DFT results

Compound	Space group	System	Functional	Remark	Result	measured
AuCa₂B	R3m	-	SevenNet-l3i5 (machine-learned potential)	-	lowest zone-center optical phonon frequency (negative if imaginary) 132.7 cm^-1	-
Pb₂SSe	C2/m	biaxially strained by -3% in the (001) plane	DFT-PBEsol	-	average volume per atom 26.0 Å³/atom	-
high-temperature hexagonal Al₂BaO₄	-	-	r2SCAN+rVV10	-	calculated lowest direct band-gap energy E_dir 4.592 eV	Al2BaO4 (P63): band gap = 5.8 eV (approximate)
AlLiS₂	R3̄m	-	vdW-DF2	-	hole effective mass (harmonic mean over directions) 0.822 m₀	-
pseudocubic Si3P4	P-43m	+1.5% biaxial strain in the (110) plane	DFT-PBEsol	-	elastic strain energy 4.443 meV atom⁻¹; half-trace of the in-plane stress tensor (compression negative) 2.587 GPa	-
V₃S₄Se₂	P3m1	-	rVV10	-	density of states within about 0.2 eV of the Fermi energy 0.532 states/eV per atom; spin polarization P close to the Fermi level 6.30 %; G_Hill 26.99 GPa; Young's modulus (Voigt–Reuss–Hill average) 66.34 GPa; c11 120.0 GPa; c12 13.19 GPa	-
RbAgZnO2	I4mm	-	DFT-PBEsol	without LO-TO splitting	ω_max(Γ) 782 cm^-1	-
Zn₂Ca₃Sr	P4mm	-	BLYP	without LO-TO splitting	ω_max(Γ) 165 cm^-1	-
SiO₂	Ibam	uniaxial strain ∥ [100]: -3.6%, transverse dimensions constant	DFT-PBEsol	-	lowest zone-center optical phonon frequency (negative if imaginary) -35.52 cm^-1; average electronic part of the relative permittivity 2.484; direction-averaged n(0) 1.576	unstrained SiO2 (amorphous): electronic permittivity = 2.13 (293 K, square of refractive index); unstrained SiO2 (α-cristobalite): refractive index = 1.484 (single value)
Cd₃Sn₂SeTe₄	R3̄m	in the Sn₂Ge₃SeTe₄ lattice	DFT-HSE06	-	calculated band gap Eg 0.00 eV	-
Si₃Ge₃N₈	Cc	-	DFT-r2SCAN	-	average electronic part of the relative permittivity 4.383; direction-averaged n(0) 2.094	-
Ga₂InP₂Sb	Imm2	-	DFT-HSE06	-	lattice constant a 4.090 Å; unit cell dimension b 4.127 Å; c lattice constant 17.59 Å; ρ 4.898 g/cm³; mean distance to the closest neighbouring atom 2.473 Å; avg. distance from In to its 4 NNs 2.648 Å	-
Zn₄MgSe₂STe₂	Cm	-	DFT-PBEsol	-	max. Γ phonon freq. (computed cell) 334.0 cm^-1; MgZn₄Se₃Te₂–MgZn₄S₃Te₂ mixing energy (Cm endmembers as reference) 2.139 meV atom⁻¹	-
PtCu3	Pm-3m	-	DFT-r2SCAN	-	density of states within about 0.2 eV of the Fermi energy 0.446 states/eV per atom; mean Fermi velocity ⟨vF⟩ 5.979 10⁵ m/s; G_Hill 62.84 GPa; Young's modulus (Voigt–Reuss–Hill average) 169.9 GPa; c11 238.5 GPa; c12 167.5 GPa	-
Hg₄ZnSSeTe₃	Cm	-	Stillinger-Weber (force field)	-	B0 50 GPa	-
Zn₃CuIr₂	Cmmm	-	PET-OMAD-S (machine-learned potential)	-	ΔEf -0.19 eV atom⁻¹	-